crystal & space group & system & functional & volume per atom [Å³/atom] \\
\hline
NaLiClI & R3m, #160 & pressure: 2 GPa & PET-OMat-S (machine-learned potential) & 23.5 \\
In$_{5}$N$_{2}$As$_{3}$ & C2, #5 & (001) biaxial strain, ε = -1% & PBEsol & 21.9 \\